Computed values

PBE+D3(BJ) gives Nb substituting for Ta in TaSnSe4 in P-3m1 (25% Nb) (remark: doubtful) a density of states within about 0.4 eV of the Fermi level of 0.553 states/eV per atom.

r²SCAN gives γ-MoC in P-6m2 a density of states within about 0.4 eV of the Fermi level of 0.207 states/eV per atom.

WC predicts that niobium nitride in Fm-3m, cubic has a density of states within about 0.4 eV of the Fermi level of 0.444 states/eV per atom.

PBE predicts that Cd incorporated on the Al sublattice (Cd_Al) (site 2 of 2) in ordered Al0.75In0.25 in I4/mmm, tetragonal (site fraction 1/24) has a density of states within about 0.4 eV of the Fermi level of 0.420 states/eV per atom.

PBE gives Te substituting for Sb (next to 1 Ga and 3 In) in InGa2AsSb2 in P3m1 (1 in 8) a density of states within about 0.4 eV of the Fermi level of 0.121 states/eV per atom.

LDA gives Si4CGe3 in Amm2, orthorhombic a density of states within about 0.4 eV of the Fermi level of 0.143 states/eV per atom.

r²SCAN gives neutral C on the Si site (C_Si) in NbSiC2 in P63mc, hexagonal (supercell size: 32 atoms) a density of states within about 0.4 eV of the Fermi level of 0.323 states/eV per atom.

PBEsol predicts that a neutral vacancy on the Ti sublattice (V_Ti) (site 2 of 2) in Ti2NbTa2C5 in Cm, monoclinic (supercell size: 30 atoms) has a density of states within about 0.4 eV of the Fermi level of 0.269 states/eV per atom.

PBEsol predicts that a neutral vacancy on the Zr sublattice (V_Zr) (site 2 of 4) in Zr6CN5 in P2/m, monoclinic (supercell size: 24 atoms) has a density of states within about 0.4 eV of the Fermi level of 0.243 states/eV per atom.

PBEsol predicts that L10 NiCu in P4/mmm, tetragonal (remark: doubtful) has a density of states within about 0.4 eV of the Fermi level of 1.175 states/eV per atom.

WC predicts that Ta2Mo2CN3 in P3m1, trigonal has a density of states within about 0.4 eV of the Fermi level of 0.376 states/eV per atom.

PBE+D3(BJ) gives ordered Ta0.75Nb0.25S2 in Pmm2, orthorhombic (remark: doubtful) a density of states within about 0.4 eV of the Fermi level of 0.626 states/eV per atom.